DFT results

* MnCo5Ga4 in P4/mmm, (110) surface, 8.0 Å film: r²SCAN (remark: doubtful) theoretical band-gap energy 0.0 eV
* Y7RuI12 in R-3, Br substituting for I (site 1 of 2), 1 in 24: r²SCAN (remark: doubtful: the cell may not be fully relaxed) a 15.63 Å, cell length c 10.71 Å, average of the 3 shortest interatomic distances from the doping site 3.032 Å, ΔV_atom/V_atom -1.432 %
* Nb4MnFe5Al2 in Amm2, orthorhombic: r²SCAN ΔEf -0.2 eV atom⁻¹
* InSbSe3 in Cmc21: PET-MAD-S 1.6+D3(BJ) (machine-learned potential) (remark: without LO-TO splitting) highest optical phonon frequency at Γ 229 cm^-1
* MgYAuAg, (110) film, about 7 Å thick, with Hg for the outermost Ag: HSEsol D(E) averaged from about 0.2 eV below to about 0.2 eV above EF 0.579 states/eV per atom
* NbPd8(100) in I4/mmm, tetragonal, thickness t = 8.2 Å: r²SCAN surface energy σ 2.0 J/m2
* Ta5CN4 in P-6m2: N12 bulk modulus B0 359 GPa
* Sb4SeTe5 in Imm2: MACE-MPA-0 (machine-learned potential) ΔEf 0.0 eV atom⁻¹
* MgVF6 in R-3, rhombohedral, substitutional Cl impurity at the F site (Cl_F), 1 of 24 replaced: r²SCAN spin polarisation in the vicinity of the Fermi level 99.92 %, total spin moment per cell 4 μB, maximum atom-resolved spin moment 0.845 μB
* BaZn2AlSn in I4mm, tetragonal: r²SCAN D(E) averaged from about 0.2 eV below to about 0.2 eV above EF 0.330 states/eV per atom
* MoCoGe in Pnma, orthorhombic: PBEsol ΔEf -0.2 eV atom⁻¹
* Ga3NPSb in Cm, monoclinic: PBEsol polycrystalline shear wave velocity 2.844 km s⁻¹, Debye temperature derived from elastic moduli 353.8 K